Simulation summary

DFT-r2SCAN gives Ag substituting for Al at the Σ3 (111)[11̄0] symmetric tilt grain boundary in RuAl with the CsCl structure (substituting on the most compressed Al site, one solute atom per 0.62 nm²) (remark: not checked against measurements) an E_seg vs. substitutional solute in bulk RuAl (E_seg < 0: segregation favored) of -0.59 eV. DFT-r2SCAN predicts that substitutional P on Ru sites at the RuAl(110)/O-terminated α-quartz SiO₂(0001) coincidence interface (substituting for Ru 2.4 Å from the interface plane, one solute atom per 1.26 nm², matched at 10:6 surface cells, rotated by 0°, SiO2 strained by 1.1% and -1%) (remark: not checked against measurements; an idealized interface, with no sites tried inside the SiO2; the partner has distorted; may not be fully relaxed; the host has moments that may be an artifact; the interface was relaxed in a higher electronic state) has an E_seg vs. substitutional solute in bulk RuAl (E_seg < 0: segregation favored) of -3.39 eV.